First-principles data

[r2SCAN+rVV10] anatase TiO2 with 4 V for Ti and 1 Ti vacancy in 16 formula units, lowest arrangement found, stress-free, space group C2 (remark: not checked against measurements): share of O in the valence band edge = 0.97, share of V in the conduction band edge = 0.51, share of Ti in the conduction band edge = 0.35, share of O in the conduction band edge = 0.14
[r2SCAN+rVV10] a (111) superlattice of perovskite SrZrO3 and BaZrO3, 2 and 2 cation planes in turn, stress-free, space group P-1 (remark: not checked against measurements): share of O in the valence band edge = 0.97, share of Zr in the conduction band edge = 0.86, share of O in the conduction band edge = 0.06, share of Sr in the conduction band edge = 0.05
[r2SCAN+rVV10] BaZrO3 perovskite with 1 Zn on Zr sites and 1 oxygen vacancy per 8 f.u., stress-free Cm structure, most stable atomic arrangement found (remark: not checked against measurements; its symmetry isn't settled): share of O in the valence band edge = 0.78, share of Zn in the valence band edge = 0.19, share of O in the conduction band edge = 0.39, share of Zr in the conduction band edge = 0.23, share of Zn in the conduction band edge = 0.20, share of Ba in the conduction band edge = 0.19
[r2SCAN+rVV10] perovskite BaTiO3 with 6 Sr for Ba and 6 Zr for Ti in 8 formula units, one quasi-random cell, stress-free, space group Cc (remark: not checked against measurements): share of O in the valence band edge = 0.97, share of Ti in the conduction band edge = 0.70, share of Zr in the conduction band edge = 0.18, share of O in the conduction band edge = 0.09